We ran harmonic transition-state theory on RPBE//rev-vdW-DF2 on the reaction Hf(HN(CH3)2)(N(CH3)2)2Cp(NH)* → Hf(N(CH3)2)2Cp(NH)* + HN(CH3)2* on Hf/N-terminated HfN(100) (remark: the barrier may be far too high, as the path may not begin at the reactant's lowest pose; no saddle, as the path falls straight to the products) and found that its log10(k$_f$/s⁻¹) at 200 °C is 2.4, its log10(k$_f$/s⁻¹) at 300 °C is 4.1, its log10(k$_f$/s⁻¹) at 400 °C is 5.3 and its base-10 logarithm of the per-site reverse rate constant in s⁻¹ at 300 °C and unit coverages is -1.9.
We ran r²SCAN ΔSCF on r²SCAN+rVV10 geometries on an S atom (bonded to 2 H, and to Zr of the surface; donating an H bond to O) of intact adsorbed H2S on clean ($\bar{1}$11) face of ZrO$_2$ in the monoclinic phase (coverage 0.75 × 10¹⁴ cm⁻²) (remark: not checked against measurements; at best metastable, as a reacted form is lower) and found that its S 2p3/2 core-level shift with respect to S bound to 2 H atoms in gaseous H$_2$S is -1.44 eV, its initial-state part of BE(S 2p3/2) − BE(2p3/2 of S bonded to 2 H in H$_2$S gas) is 0.55 eV and its final-state term of ΔBE(S 2p3/2) vs. gas-phase H$_2$S (reference S bonded to 2 H) is -1.99 eV.
When a Ga atom (bonded to 5 O; 3.83 Å from the defect) at an O vacancy (charge 0; the missing O was bonded to 1 In and 3 Ga; nearest metals Ga at 1.6 Å, Ga at 1.7 Å, Ga at 2.3 Å, In at 2.7 Å and Ga at 3.2 Å) in non-crystalline In-Ga oxide of metal composition In:Ga = 1:2 is calculated with HSE06 on r²SCAN geometries (remark: such values missed their lab check; a learned potential made the glass), the ⁷¹Ga quadrupolar coupling constant C_Q is -20.3 MHz.
When an O atom (bonded to 3 In and 1 Zn; 3.41 Å from the defect) at an O vacancy (charge 0; the missing O was bonded to 2 In, 1 Ga and 1 Zn; nearest metals Ga at 2.2 Å, Zn at 2.2 Å, In at 2.3 Å, In at 2.6 Å and In at 3.0 Å) in amorphous In-Ga-Zn oxide (In:Ga:Zn = 2:1:1) is calculated with DFT (r2SCAN) (remark: such values missed their lab check; a learned potential made the glass; includes a lasting rearrangement of the glass), the ¹⁷O quadrupolar coupling constant C_Q is 1.74 MHz and the quadrupolar asymmetry is 0.80.